Crystal, System, Functional, Remark, Result
amorphous indium-zinc oxide (1:2 In:Zn), "H atom (neighbours Zn at 1.85 Å (which has 3 O), In at 1.89 Å (4 O), In at 2.21 Å (5 O); nearest O at 2.70 and 2.74 Å) at an O vacancy holding two H (charge +2; as one H on metal and a hydroxyl; the missing O was bonded to 2 In and 2 Zn; nearest metals Zn at 1.9 Å, In at 2.0 Å, In at 2.3 Å, Zn at 3.0 Å and Zn at 3.5 Å)", LAK on r²SCAN geometries, "such values missed their lab check, which had only other elements; a learned potential made the glass", quadrupolar coupling C_Q(²H) 0.041 MHz; quadrupole asymmetry parameter η 0.72
"h-BN-like GaN with 50% Sc substitution on the cation sublattice, layers constrained to be planar", "pinned to the wurtzite polymorph's (0001) surface mesh, biaxial in-plane strain of -2%, cation disorder from a single Ga₂₄Sc₂₄N₄₈ SQS", r²SCAN+rVV10, -, Ga effective coordination number 3.1; mean bond length of gallium atoms 1.857 Å; Sc effective coordination number 3.9; mean bond length of scandium atoms 2.034 Å; N effective coordination number 3.3; mean bond length of nitrogen atoms 1.929 Å
Ti(OEt)4 adsorbed on bare Cu(111), "undissociated, 0.67 molecules/nm²", rev-vdW-DF2, -, shortest bond length between an O atom of the adsorbate and an Cu atom of the surface 2.26 Å
third transition state in the aqueous cleavage of the Ge-N bond of Ge(OH)3-NH2 (a cluster model of the oxidised surface of a nitride of Ge) by OH⁻, "3 further explicit waters, etchant at 1 mol/L, associative path; at this point: H transfer", ωB97M-V/SMD//B3LYP-D4, -, Wiberg bond index (WBI) for the Ge-N bond to the departing group 0.40; intrinsic atomic orbital partial charge on the central germanium atom 1.67 e; leaving-nitrogen IAO charge -0.75 e